Calculated properties

Crystal  Space group  Theory  Result
orthorhombic UFeKSe$_3$  Cmcm  r²SCAN+rVV10  ΔH$_f$ -1.25 eV/atom
hexagonal InCuTm  P$\bar{6}$2m  r2SCAN  5p-projected electron count per In site in the occupied bands 2.5; occupied In 5p band centre relative to E$_F$ -2.64 eV